amorphous InGaZnO<sub>4</sub> with a low mass density of 4.75 g cm⁻³, O atom (bonded to 1 In and 2 Ga; 3.07 Å from the defect) at interstitial H (charge +1; as a hydroxyl; nearest metals Ga at 2.4 Å, In at 2.7 Å, Ga at 3.3 Å, Zn at 3.5 Å and Ga at 3.7 Å) / HSE06 on r2SCAN geometries (remark: such values missed their lab check; a learned potential made the glass) / quadrupole coupling C_Q of ¹⁷O 5.32 MHz